crystal & symmetry & case & functional & remark & result \\
\hline
Co adatom (single) on Co(0001), top layer Co_3Ru in composition & - & - & RPBE & the same calculation in r2SCAN+rVV10 missed its lab check on metal adatoms; the added element's arrangement is assumed & adatom adsorption energy E_ads (gas-phase atom as zero, negative if bound) -3.486 eV \\
β-Si3N4(0001) with 6.0 NH2 and 6.0 NH per nm² & - & band of the Si-N stretch of NH2 bonded to Si (mixed with the bend of CH bonded to two C and Hf; motion of the slab's own bonds; one mode per cell) at the reacting site after the step N-H* + Hf(MeCp)2Me(OMe) → N-Hf(MeCp)2(OMe)* + CH4, 1.5 nm² cell & r2SCAN+rVV10 & the product may have lower forms & average length of the bonds undergoing the stretching vibration 1.730 Å; Cartesian spring constant between the bonded atoms along the internuclear axis 19.8 eV/Å²; relative contribution of the named vibration to the band 42 % \\
gaseous SnBrI & - & name: bromoiodotin & ωB97X-D3(BJ) & - & Hirshfeld charge of the tin atom 0.39 e; Hirshfeld charge of the bromine atom -0.22 e; Hirshfeld charge of the iodine atom -0.17 e \\
bilayer of WSSe (S-W-Se from the bottom) sliding from AbA BcB to AbA CaC stacking & - & stacking listed bottom to top, anions in uppercase & r2SCAN+rVV10 & not checked against measurements & interlayer slip barrier from AbA CaC stacking 11.38 meV per unit cell; peak interlayer shear stress (out of AbA BcB stacking) 477 MPa \\
solid Ru(C10H18N2P)2(nbd) (C10H18N2P has SMILES CC(C)(C)c1n[n-]c(C(C)(C)C)p1) & - & ordered model of a disordered molecular solid, P-1 symmetry, primitive-cell Z = 2 & rev-vdW-DF2 & - & d_avg(Ru–N) 2.103 Å; d_avg(Ru–C) 2.139 Å; shortest nonbonded H...H distance between molecules 2.07 Å; closest intermolecular P···H contact 2.80 Å; closest intermolecular C···H contact 2.83 Å \\
polar o-ZrO2 with 6.25% of the cations replaced by Mg and 3.12% of the O sites left vacant as compensation & - & single-domain (001) epitaxial film at 0% in-plane biaxial strain, single Zr30Mg2O62 SQS, 1 ∥ long axis, 3 ∥ polarization defined relative to the fluorite phase & r2SCAN+rVV10 & not checked against measurements; the polar phase is strongly distorted & piezoelectric tensor element e33 -0.32 C/m2; piezoelectric tensor element e31 1.92 C/m2; piezoelectric tensor element e32 -1.53 C/m2; piezoelectric tensor element e15 0.20 C/m2; piezoelectric tensor element e24 1.03 C/m2 \\
bixbyite In2O3 & Ia-3 & Zn on In's site, charge 0, spin 1/2, on the In site with 6 O at a mean 2.19 Å, about C2 symmetry & DD-PBE0 on HSE06 geometries & a lower, rearranged state exists & total spin-up minus spin-down population of the In atoms -0.02 electrons; total spin-up minus spin-down population of the O atoms 1.02 electrons; total spin-up minus spin-down population of the Zn atoms 0.01 electrons \\
wurtzite AlN & P63mc & Si on N's site, in its lowest form at each charge & DD-r2SCAN & not checked against measurements & Ω_rel for q = +1 with E_F at the valence-band maximum 16.3 Å³; Ω_rel for q = +1 with E_F at the conduction-band minimum 23.3 Å³; strain derivative of the defect formation energy, dE_f/dε, for biaxial tension in the (001) plane, q = +1, E_F at the VBM -295 meV/%; strain derivative of the defect formation energy for uniaxial stress along [100] (tensile strain positive), charge state +1, E_F at the VBM, minimum over defect orientations -130 meV/%; upper limit over orientations of the formation energy vs. tensile strain slope, uniaxial stress along [100], charge +1, Fermi energy at the valence band edge -54 meV/% \\
O2Zr & Pca2_1 & substitutional gold on the zirconium site, chemical potentials referenced to the elemental phases & HSE06 & a hybrid suits this metal reservoir poorly; not checked against measurements & midgap formation energy 11.69 eV; q minimizing the formation energy E_f(q) at E_F = E_g/2 above the VBM -1 e; formation energy at the VBM for charge state +1 11.58 eV; formation energy at the VBM for charge state 0 12.99 eV; formation energy at the VBM for charge state -1 14.45 eV; formation energy at the VBM for charge state -2 17.37 eV \\
O4SnZn2 & P4_122 & substitutional chlorine on the oxygen site, Wyckoff site 8d, coordinated by 3 Zn and 1 Sn, average bond length 2.04 Å, under the growth conditions most favorable for the defect, Δμ_Cl = -1.83 eV, Δμ_O = -2.81 eV & r2SCAN with HSE06 band edges + a hydrogenic model with r2SCAN's band mass & not converged with the cell's size; not checked against measurements & formation energy at the VBM for charge state 0 1.60 eV \\
the reaction Ti(N(CH3)2)2* → Ti(N(CH3)2)* + N(CH3)2* on N/Ti-terminated TiN(100) & - & - & harmonic transition-state theory on rev-vdW-DF2 & this method missed its lab check on barriers & log10 k_fwd (s⁻¹) at 200 °C -9.1; log10 k_fwd (s⁻¹) at 300 °C -5.3; log10 k_fwd (s⁻¹) at 400 °C -2.7; log10 of the backward rate constant in site⁻¹ s⁻¹ at 300 °C and unit coverages 8.6 \\
α-quartz O2Si & - & substitutional scandium on the silicon site, charge +1, spin 1, about C1 symmetry, nucleus: Sc with 5 O at 1.85 to 2.32 Å, part of the defect, 3.27 Å from the atom with the most spin & PBEsol on HSE06 geometries & transition-metal guests' couplings missed their lab check; a lower, rearranged state exists & Fermi contact hyperfine coupling of ⁴⁵Sc -7.31 MHz; anisotropic hyperfine constant b of ⁴⁵Sc (A∥ = a + 2b) -0.21 MHz \\